At the PET-OMat-S (machine-learned potential) level, MoGe$_{2}$C$_{3}$ [P6$_{3}$mc] shows a lowest optical phonon at the zone centre (negative if imaginary) of 57.61 cm⁻¹.

At the PBE+D3(BJ) level, β-gallium(II) sulfide (-0.75% [1$\bar{1}$00] uniaxial strain) shows a lowest optical phonon at the zone centre (negative if imaginary) of 20.63 cm⁻¹, a mean electronic relative permittivity of 6.502 and a long-wavelength refractive index (mean over directions) of 2.550. In experiments on unstrained GaS (P63/mmc), the refractive index is 2.715 (at 633 nm). In experiments on unstrained GaS (hexagonal, P63/mmc), the electronic permittivity is 5.3 (along c).

At the SevenNet-0 (machine-learned potential) level, RbZn$_{2}$BO$_{3}$Br$_{2}$ [R32] shows a lowest optical phonon at the zone centre (negative if imaginary) of 31.88 cm⁻¹.

According to PET-OMat-S (machine-learned potential), tantalum arsenide [I4$_{1}$md] (biaxially strained by +0.8% in the (001) plane) has a lowest optical phonon at the zone centre (negative if imaginary) of 121.3 cm⁻¹.